DFT results

[transition-state theory on HSE06-D3(BJ)//r2SCAN+rVV10] amorphous Si3N4 with surface densities of 4.3 NH2 and 4.3 NH per nm², WCl5 adsorbed on a full inhibitor layer of acetylacetone (enol) (bound by Hacac + NH2* → C5H7O2* + NH3; 3.4 per nm²), less one molecule per cell,, 1.16 nm² supercell (remark: not checked against measurements; one patch of a glass that a learned potential made; the slab has a lower form; with estimated vibrations): activation energy of non-dissociative desorption at 400 °C (Arrhenius) = 1.65 eV, log10[k_des,mol (s⁻¹)] at 250 °C = 3.1, log10[k_des,mol (s⁻¹)] at 400 °C = 6.6, log10[k_des,mol (s⁻¹)] at 550 °C = 8.9
[transition-state theory on ωB97M-V//r2SCAN+rVV10] amorphous SiO2 surface bearing 4.1 OH groups per nm², trimethoxy(phenyl)silane adsorbed, 1.45 nm² supercell (remark: not checked against measurements; one patch of a glass that a learned potential made; the slab has a lower form): activation energy of non-dissociative desorption at 250 °C (Arrhenius) = 1.42 eV, log10[k_des,mol (s⁻¹)] at 150 °C = 3.1, log10[k_des,mol (s⁻¹)] at 250 °C = 6.3, log10[k_des,mol (s⁻¹)] at 350 °C = 8.5, log10[k_des,mol (s⁻¹)] at 450 °C = 10.1
[transition-state theory on optB88-vdW//r2SCAN+rVV10] bare W(110), tetrakis(dimethylamido)hafnium adsorbed on a full inhibitor layer of benzenethiol (bound by PhSH → C6H5* + S* + ½ H2; 2.0 per nm²), 1.48 nm² cell (remark: not checked against measurements; with estimated vibrations): activation energy of non-dissociative desorption at 250 °C (Arrhenius) = 1.01 eV, log10[k_des,mol (s⁻¹)] at 150 °C = 7.0, log10[k_des,mol (s⁻¹)] at 250 °C = 9.4, log10[k_des,mol (s⁻¹)] at 350 °C = 10.9
[transition-state theory on rev-vdW-DF2//r2SCAN+rVV10] bare (0001) face of ruthenium, MoCl5 adsorbed on a full inhibitor layer of pyridine (bound by pyridine → pyridine*; 2.5 per nm²), 1.57 nm² supercell (remark: not checked against measurements; with estimated vibrations): activation energy of non-dissociative desorption at 400 °C (Arrhenius) = 1.52 eV, log10[k_des,mol (s⁻¹)] at 250 °C = 4.0, log10[k_des,mol (s⁻¹)] at 400 °C = 7.2, log10[k_des,mol (s⁻¹)] at 550 °C = 9.3
[transition-state theory on optB88-vdW//r2SCAN+rVV10] amorphous Al2O3 surface bearing 7.2 OH groups per nm², MoO2Cl2 adsorbed on a full inhibitor layer of pyrrole (bound by pyrrole + OH* → C4H4N* + H2O; 2.7 per nm²), 1.11 nm² supercell (remark: not checked against measurements; one patch of a glass that a learned potential made; the slab has a lower form; with estimated vibrations): activation energy of non-dissociative desorption at 400 °C (Arrhenius) = 1.17 eV, log10[k_des,mol (s⁻¹)] at 250 °C = 6.4, log10[k_des,mol (s⁻¹)] at 400 °C = 9.0, log10[k_des,mol (s⁻¹)] at 550 °C = 10.5
[transition-state theory on optB88-vdW//r2SCAN+rVV10] bare (111) face of copper, tricarbonyl(trimethylenemethane)ruthenium adsorbed on a full inhibitor layer of 1-octanethiol (bound by OctSH → C8H17S* + ½ H2; 6.1 per nm²), less one molecule per cell,, 1.48 nm² supercell (remark: not checked against measurements; with estimated vibrations): activation energy of non-dissociative desorption at 250 °C (Arrhenius) = 0.67 eV, log10[k_des,mol (s⁻¹)] at 150 °C = 9.5, log10[k_des,mol (s⁻¹)] at 250 °C = 11.1, log10[k_des,mol (s⁻¹)] at 350 °C = 12.1
[transition-state theory on optB88-vdW//r2SCAN+rVV10] bare Co(0001), bis(cyclopentadienyl)cobalt adsorbed on a full inhibitor layer of bis(dimethylamino)dimethylsilane (bound by SiMe2(NMe2)2 → SiC6H17N2* + ½ H2; 0.7 per nm²), 1.47 nm² cell (remark: not checked against measurements; with estimated vibrations): activation energy of non-dissociative desorption at 250 °C (Arrhenius) = 1.07 eV, log10[k_des,mol (s⁻¹)] at 150 °C = 3.7, log10[k_des,mol (s⁻¹)] at 250 °C = 6.1, log10[k_des,mol (s⁻¹)] at 350 °C = 7.8
[transition-state theory on r2SCAN+rVV10] clean (100) surface of TiN, bis(cyclopentadienyl)ruthenium adsorbed on a full inhibitor layer of trimethoxy(propyl)silane (bound by Si(nPr)(OMe)3 → SiC5H13O2* + CH3O*; 1.7 per nm²), 1.78 nm² supercell (remark: not checked against measurements; with estimated vibrations): activation energy of non-dissociative desorption at 250 °C (Arrhenius) = 0.37 eV, log10 of the prefactor of molecular desorption in s⁻¹ at 250 °C = 16.3, log10[k_des,mol (s⁻¹)] at 150 °C = 11.8, log10[k_des,mol (s⁻¹)] at 250 °C = 12.7
[transition-state theory on optB88-vdW//r2SCAN+rVV10] amorphous HfO2 with 6.7 OH per nm², butylphosphonic acid adsorbed, 1.19 nm² cell (remark: not checked against measurements; one patch of a glass that a learned potential made): activation energy of non-dissociative desorption at 250 °C (Arrhenius) = 2.15 eV, log10[k_des,mol (s⁻¹)] at 150 °C = -4.8, log10[k_des,mol (s⁻¹)] at 250 °C = 0.1, log10[k_des,mol (s⁻¹)] at 350 °C = 3.4, log10[k_des,mol (s⁻¹)] at 450 °C = 5.8
[transition-state theory on optB88-vdW//r2SCAN+rVV10] bare (110) face of molybdenum, MoO2Cl2 adsorbed on a full inhibitor layer of trimethoxy(propyl)silane (bound by Si(nPr)(OMe)3 → SiC5H13O2* + CH2O* + ½ H2; 2.0 per nm²), 1.54 nm² supercell (remark: not checked against measurements; it binds more strongly between the inhibitors; the adsorbed precursor is ionized, so this holds only at about one per cell; with estimated vibrations): activation energy of non-dissociative desorption at 400 °C (Arrhenius) = 1.03 eV, log10[k_des,mol (s⁻¹)] at 250 °C = 6.4, log10[k_des,mol (s⁻¹)] at 400 °C = 8.7, log10[k_des,mol (s⁻¹)] at 550 °C = 10.1
[transition-state theory on r2SCAN+rVV10] monoclinic ZrO2(-111), hydroxylated (4.5 bridging OH per nm²), bis(ethylcyclopentadienyl)ruthenium adsorbed on a full inhibitor layer of butylphosphonic acid (bound by BuPO3H2 + OH* → PC4H10O3* + H2O; 4.5 per nm²), 1.33 nm² supercell (remark: not checked against measurements; the reference layer relaxed to a lower form; with estimated vibrations): activation energy of non-dissociative desorption at 250 °C (Arrhenius) = 0.69 eV, log10 of the prefactor of molecular desorption in s⁻¹ at 250 °C = 18.2, log10[k_des,mol (s⁻¹)] at 150 °C = 10.0, log10[k_des,mol (s⁻¹)] at 250 °C = 11.6, log10[k_des,mol (s⁻¹)] at 350 °C = 12.6
[transition-state theory on r2SCAN+rVV10] clean TiSi2(001) with the C54 structure, tetrakis(dimethylamido)hafnium adsorbed on a full inhibitor layer of (dimethylamino)trimethylsilane (bound by SiMe3(NMe2) → SiC3H9* + C2H6N*; 1.3 per nm²), less one molecule per cell,, 1.57 nm² supercell (remark: not checked against measurements; the inhibitors move aside, over an unknown barrier; the slab has a lower form; with estimated vibrations): activation energy of non-dissociative desorption at 250 °C (Arrhenius) = 2.86 eV, log10 of the prefactor of molecular desorption in s⁻¹ at 250 °C = 24.1, log10[k_des,mol (s⁻¹)] at 150 °C = -10.0, log10[k_des,mol (s⁻¹)] at 250 °C = -3.5, log10[k_des,mol (s⁻¹)] at 350 °C = 0.9